Simulation summary

transition-state theory with Eckart tunneling on PBE0-D3(BJ)//ωB97X-D3(BJ) run on gas-phase reaction HfI4 + Si(OH)(CH3)(OSiH3)2 → Hf(OSi(CH3)(OSiH3)2)I3 + HI, second reactant: a molecular model of a silanol beside a methyl; surface modeled: a low-k organosilicate (remark: not checked against measurements; another of the model's groups binds in the highest saddle, which may lie too low; overstated, as the saddle lies below the reactants) finished: log10 rate constant (cm3 molecule-1 s-1, 100 °C, high-P limit) = -14.5, log10 rate constant (cm3 molecule-1 s-1, 200 °C, high-P limit) = -15.1, log10 rate constant (cm3 molecule-1 s-1, 300 °C, high-P limit) = -15.4, log10 rate constant (cm3 molecule-1 s-1, 400 °C, high-P limit) = -15.5
transition-state theory with Eckart tunneling on PBE0-D3(BJ)//ωB97X-D3(BJ) run on gas-phase protolysis Si(CH3)4 + CH3C(O)OH → Si(CH3)3(OC(CH3)(O)) + CH4 (remark: the same calculation in ωB97M-V missed its lab check on rates) finished: log10 rate constant (cm3 molecule-1 s-1, 100 °C, high-P limit) = -37.1, log10 rate constant (cm3 molecule-1 s-1, 200 °C, high-P limit) = -32.5, log10 rate constant (cm3 molecule-1 s-1, 300 °C, high-P limit) = -29.4, log10 rate constant (cm3 molecule-1 s-1, 400 °C, high-P limit) = -27.2
transition-state theory with Eckart tunneling on r2SCAN-D4//ωB97X-D3(BJ) run on gas-phase reaction RuOF₄ + HI → RuOF₃I + HF (remark: the same calculation in ωB97M-V missed its lab check on rates; part of the path wasn't followed, so the barrier may be higher) finished: log10 rate constant (cm3 molecule-1 s-1, 100 °C, high-P limit) = -17.1, log10 rate constant (cm3 molecule-1 s-1, 200 °C, high-P limit) = -16.2, log10 rate constant (cm3 molecule-1 s-1, 300 °C, high-P limit) = -15.6, log10 rate constant (cm3 molecule-1 s-1, 400 °C, high-P limit) = -15.1
transition-state theory with Eckart tunneling on ωB97M-V//ωB97X-D3(BJ) run on gas-phase ligand exchange Rh(Me-amd)(CO)2 + Zn(C2H5)2 → Rh(C2H5)(CO)2 + Zn(Me-amd)(C2H5), Me-amd: N,N'-dimethylacetamidinate (remark: not checked against measurements; overstated, as the saddle lies below the reactants) finished: log10 rate constant (cm3 molecule-1 s-1, 100 °C, high-P limit) = -16.4, log10 rate constant (cm3 molecule-1 s-1, 200 °C, high-P limit) = -16.5, log10 rate constant (cm3 molecule-1 s-1, 300 °C, high-P limit) = -16.4, log10 rate constant (cm3 molecule-1 s-1, 400 °C, high-P limit) = -16.4
transition-state theory with Eckart tunneling on ωB97M-V//ωB97X-D3(BJ) run on gas-phase ligand exchange Cu(acac)2 + SiH(CH3)3 → CuH(acac) + Si(CH3)3(OC(CH3)(CHC(CH3)(O))), acac: acetylacetonate (remark: not checked against measurements) finished: log10 rate constant (cm3 molecule-1 s-1, 100 °C, high-P limit) = -27.9, log10 rate constant (cm3 molecule-1 s-1, 200 °C, high-P limit) = -25.2, log10 rate constant (cm3 molecule-1 s-1, 300 °C, high-P limit) = -23.5, log10 rate constant (cm3 molecule-1 s-1, 400 °C, high-P limit) = -22.3
transition-state theory with Eckart tunneling on ωB97M-V//ωB97X-D3(BJ) run on gas-phase reaction SiH(CH₃)(OH)₂ + H₂O → SiH(OH)₃ + CH₄ (remark: this method missed its lab check on rates) finished: log10 rate constant (cm3 molecule-1 s-1, 100 °C, high-P limit) = -35.9, log10 rate constant (cm3 molecule-1 s-1, 200 °C, high-P limit) = -31.5, log10 rate constant (cm3 molecule-1 s-1, 300 °C, high-P limit) = -28.6, log10 rate constant (cm3 molecule-1 s-1, 400 °C, high-P limit) = -26.5
transition-state theory with Eckart tunneling on PBE0-D3(BJ)//ωB97X-D3(BJ) run on VCl₄ + SiH₃N(CH₃)₂ → V(N(CH₃)₂)Cl₃ + SiH₃Cl (ligand exchange, gas phase) (remark: not checked against measurements) finished: log10 rate constant (cm3 molecule-1 s-1, 100 °C, high-P limit) = -18.9, log10 rate constant (cm3 molecule-1 s-1, 200 °C, high-P limit) = -18.2, log10 rate constant (cm3 molecule-1 s-1, 300 °C, high-P limit) = -17.7, log10 rate constant (cm3 molecule-1 s-1, 400 °C, high-P limit) = -17.4
transition-state theory with Eckart tunneling on r2SCAN-D4//ωB97X-D3(BJ) run on gas-phase protolysis Pt(acac)2 + HN(CH3)2 → Pt(N(CH3)2)(acac) + Hacac, Hacac: acetylacetone (enol), acac: acetylacetonate (remark: the same calculation in ωB97M-V missed its lab check on rates) finished: log10 rate constant (cm3 molecule-1 s-1, 100 °C, high-P limit) = -27.6, log10 rate constant (cm3 molecule-1 s-1, 200 °C, high-P limit) = -24.8, log10 rate constant (cm3 molecule-1 s-1, 300 °C, high-P limit) = -23.0, log10 rate constant (cm3 molecule-1 s-1, 400 °C, high-P limit) = -21.6
transition-state theory with Eckart tunneling on r2SCAN-D4//ωB97X-D3(BJ) run on exchange reaction MoOCl₄(g) + Ga(CH₃)₃(g) → MoO(CH₃)Cl₃(g) + Ga(CH₃)₂Cl(g) (remark: not checked against measurements; overstated, as the saddle lies below the reactants) finished: log10 rate constant (cm3 molecule-1 s-1, 100 °C, high-P limit) = -15.9, log10 rate constant (cm3 molecule-1 s-1, 200 °C, high-P limit) = -15.8, log10 rate constant (cm3 molecule-1 s-1, 300 °C, high-P limit) = -15.7, log10 rate constant (cm3 molecule-1 s-1, 400 °C, high-P limit) = -15.6
transition-state theory with Eckart tunneling on PBE0-D3(BJ)//ωB97X-D3(BJ) run on homogeneous gas-phase reaction of the Ti(CH₃CH(CH₃)O)4 precursor with Si₂H₆ (silylated product Ti(CH₃CH(CH₃)O)3(SiH₃), byproduct SiH₃OCH(CH₃)₂) (remark: not checked against measurements) finished: log10 rate constant (cm3 molecule-1 s-1, 100 °C, high-P limit) = -29.3, log10 rate constant (cm3 molecule-1 s-1, 200 °C, high-P limit) = -26.5, log10 rate constant (cm3 molecule-1 s-1, 300 °C, high-P limit) = -24.6, log10 rate constant (cm3 molecule-1 s-1, 400 °C, high-P limit) = -23.3
transition-state theory with Eckart tunneling on PW6B95-D3(BJ)//ωB97X-D3(BJ) run on gas-phase reaction HfF₄ + PH₃ → Hf(PH₂)F₃ + HF (remark: the same calculation in ωB97M-V missed its lab check on rates) finished: log10 rate constant (cm3 molecule-1 s-1, 100 °C, high-P limit) = -32.7, log10 rate constant (cm3 molecule-1 s-1, 200 °C, high-P limit) = -28.5, log10 rate constant (cm3 molecule-1 s-1, 300 °C, high-P limit) = -25.7, log10 rate constant (cm3 molecule-1 s-1, 400 °C, high-P limit) = -23.7
transition-state theory with Eckart tunneling on ωB97M-V//ωB97X-D3(BJ) run on the gas-phase abstraction Zn(C2H5)2 + NH2 → Zn(C2H4)(C2H5) + NH3 (remark: overstated, as the saddle lies below the reactants) finished: log10 rate constant (cm3 molecule-1 s-1, 100 °C, high-P limit) = -10.9, log10 rate constant (cm3 molecule-1 s-1, 200 °C, high-P limit) = -11.4, log10 rate constant (cm3 molecule-1 s-1, 300 °C, high-P limit) = -11.7, log10 rate constant (cm3 molecule-1 s-1, 400 °C, high-P limit) = -11.9